Simulation summary

La segregated at the Σ9 (221)[1-10] symmetric tilt grain boundary in bcc Mo, 1 solute atom per 0.89 nm²; r²SCAN (remark: this method missed its lab check); solute segregation energy to the lowest-energy site from a substitutional site in bulk Mo (negative if bound): -3.40 eV
Rh at the Mo(001)/TiN(001) coincidence interface, solute occupying the most open Mo site, one per 0.79 nm², surface cells matched 8:9, rotated by 45°, TiN strained -0.7% and -0.7%; r²SCAN (remark: not checked against measurements; an idealized interface, with no sites tried inside the TiN); dopant or impurity segregation energy, bulk Mo substitutional site as zero (negative if trapped): -0.22 eV